Task: estimate the rev-vdW-DF2//r2SCAN+rVV10 result for the reaction Cl* + H* → HCl(g) (recombinative desorption) at two neighbouring rebonded atoms at a step's foot (Ge-Cl and Ge-H) on Cl-covered Si(001)-(2×1) with rebonded SB step edges, apart from the reacting sites (cell cross-section 4.73 nm² parallel to the surface) (remark: not checked against measurements; a state with two lone dangling bonds may have a lower, spin-polarized form).
Answer: reaction energy (to the separated products) 2.14 eV, reaction energy (to the adsorbed products, before desorption) 1.51 eV and desorption energy of the gaseous product 0.63 eV

Q: What does PBE0-D3(BJ) give for the gas-phase reaction B(OMe)3 + NH3 → B(NH2)(OMe)2 + MeOH?
A: The magnitude of the transition state's imaginary frequency is 1258 cm-1, the N-H distance in the transition state (breaking bond) is 1.341 Å, the B-O distance in the transition state (breaking bond) is 1.616 Å, the O-H distance in the transition state (forming bond) is 1.177 Å and the B-N distance in the transition state (forming bond) is 1.572 Å.